DFT results

formula; space group; case; theory; result; experimental value
trigonal Mo2WS6; P3m1; +1% strain applied along the [11-20] axis; PET-OMAD-S+D3(BJ) (machine-learned potential); V/N 16.3 Å^3/atom; -
bcc tungsten; -; -; PBE; "N(E) within ~0.2 eV of E_F 0.451 states/eV per atom; average Fermi velocity 7.954 10⁵ m/s; G_H 147.3 GPa; Young's modulus (Voigt–Reuss–Hill average) 380.5 GPa; elastic constant C11 511.5 GPa; elastic constant C12 200.7 GPa"; shear modulus = 161 GPa (bcc), Young's modulus = 410 GPa (bcc, 293 K), C11 = 517 GPa (single crystal, 298 K), C12 = 205 GPa (cubic, single crystal, 298 K, adiabatic)